Mg2LaTaO6 (space group R-3), +1% uniaxial strain along [11-20] / HSE06 hybrid DFT / computed VBM–CBM gap: 5.85 eV